* interstitial O near the interface of amorphous ZrO2 on amorphous Al2O3, 5.5 Å into the amorphous Al2O3 from interface 1, bonded to 2 Al + 1 O at charge 0, bonded to 4 Al at charge -2, Fermi level at the VBM of amorphous ZrO2, against O2 molecules: HISS (remark: one site in one model; includes a wider rearrangement of the stack; not converged with the cell's size; not checked against measurements) ΔE$_f$, charge state 0 1.33 eV
* adsorbed CH$_2$OH on the rhodium (211) surface already bearing 1.7 methylcyclopentadienyl groups per square nanometer, slab cell with a surface area of 1.78 nm²: optB88-vdW//rev-vdW-DF2 (remark: the same calculation in rev-vdW-DF2 missed its lab check on clean surfaces; the layer has a lower arrangement that the search missed) formation energy relative to CH$_4$(g), H$_2$O(g) and H$_2$(g) 0.60 eV
* Ir(CH2CHCHCH2)Cp adsorbed on Ir(100): optB88-vdW//rev-vdW-DF2 (remark: the same calculation in rev-vdW-DF2 missed its lab check) formation energy (against Ir(CH2CHCHCH2)Cp(g)) -1.43 eV, formation energy with Ir(s), CH$_4$(g) and H$_2$(g) as reference states 9.97 eV
* Si(CH$_3$)$_2$(OC(CF$_3$)(CHC(CF$_3$)(O)))/Cu(111): r²SCAN+rVV10//rev-vdW-DF2 (remark: the same calculation in rev-vdW-DF2 missed its lab check) formation energy w.r.t. CH$_4$(g), SiH$_4$(g), H$_2$O(g), HF(g) and H$_2$(g) 9.02 eV
* CHCHN on a NiSi(010) surface terminated by both Ni and Si atoms (indexed with b < a < c): r²SCAN+rVV10//rev-vdW-DF2 (remark: the same calculation in rev-vdW-DF2 missed its lab check) formation energy relative to CH$_4$(g), NH$_3$(g) and H$_2$(g) 2.24 eV
* SiHI2 adsorbed on Si-terminated tetragonal WSi2(112) precovered with 4.8 CH3 per nm², 1.24 nm² cell: RPBE//rev-vdW-DF2 (remark: the same calculation in rev-vdW-DF2 missed its lab check on clean surfaces; the surface itself rearranges; the layer rearranges into a higher form than its reference, and a lower one may exist) formation energy relative to HI(g), SiH$_4$(g) and H$_2$(g) 0.38 eV
* CCC on Al/Ru-terminated RuAl(110): RPBE//rev-vdW-DF2 (remark: the same calculation in rev-vdW-DF2 missed its lab check) ΔE$_f$ [CH$_4$(g)/H$_2$(g) reference] 5.67 eV
* V_O in a-In-Ga-Sn-O (In:Ga:Sn = 1:1:1), mean over 3 sites with 1 In + 1 Ga + 1 Sn around the O site, Fermi level at the conduction band minimum, against ½O2: HSE06 (remark: a learned potential made the glass; not checked against measurements) ΔE$_f$ (charge +2) 2.14 eV
* F_O defect in a-Ga-Zn-O (Ga/Zn = 1/5), average over sites, Fermi energy at the conduction band bottom, with respect to ½F$_2$ and ½O$_2$: r2SCAN (remark: a learned potential made the glass; not checked against measurements) ΔE$_f$ (charge +1) -0.89 eV
* CHOH adsorbed on Ru(0001) precovered with 2.9 PF3 per nm², 1.02 nm² cell: RPBE//rev-vdW-DF2 (remark: the same calculation in rev-vdW-DF2 missed its lab check on clean surfaces; an adsorbed state may be short-lived) formation energy relative to CH$_4$(g), H$_2$O(g) and H$_2$(g) 2.06 eV
* F_O defect in a-In-Ga-Zn-O with a cation ratio of In:Ga:Zn = 1:4:1, average over sites, Fermi energy at the conduction band bottom, with respect to ½F$_2$ and ½O$_2$: HSE06 (remark: a learned potential made the glass; not checked against measurements) ΔE$_f$ (charge +1) -0.44 eV
* an Al vacancy near the interface of SiO2 on the polar faces of Al0.25Ga0.75N, 3.1 Å into the Al0.25Ga0.75N from interface 1, the metal face, (0001), of Al0.25Ga0.75N against SiO2, at a site bonded to 4 N, Fermi level at the VBM of Al0.25Ga0.75N, against fcc Al: HSE06 (remark: one site in one model; not converged with the cell's size; a hybrid's energy for a metal is a doubtful reference; not checked against measurements) ΔE$_f$, charge state -2 12.19 eV
* V_O in a-In-Hf-Zn-O (In:Hf:Zn = 3:1:2), averaged over sites, E$_F$ = CBM, ½O$_2$ reference: HSE06 (relaxed in HSE06) (remark: a learned potential made the glass; not checked against measurements) ΔE$_f$ (charge +2) 3.17 eV
* CH2CCHC adsorbed on Al/Cu-terminated θ-CuAl2(101): rev-vdW-DF2 (remark: this method missed its lab check) ΔE$_f$ [CH$_4$(g)/H$_2$(g) reference] 5.53 eV
* OH on the Al-terminated (110) surface of D0₂₃ ZrAl$_3$: rev-vdW-DF2 (remark: this method missed its lab check) ΔE$_f$ [H$_2$O(g)/H$_2$(g) reference] -1.68 eV
* Al(CH3CH(CH2)CH3)(Me-amd) adsorbed on Al-terminated Ni2Al3(10-11), Me-amd: N,N'-dimethylacetamidinate: RPBE//rev-vdW-DF2 (remark: the same calculation in rev-vdW-DF2 missed its lab check) ΔE$_f$ [Al(s), CH$_4$(g), NH$_3$(g), H$_2$(g) reference] 6.82 eV